DFT results

Task: estimate the HISS result for interstitial H near the interface of nitrided SiO2 on Si0.75Ge0.25(110) strained to Si (0.5 Å into the amorphous SiO2 from interface 1, bonded to 1 N at charge +1, bonded to 1 Si at charge -1) (remark: one site in one model; shallow levels aren't counted).
Answer: charge state with the lowest formation energy at every Fermi level in the Si0.75Ge0.25 gap 1 e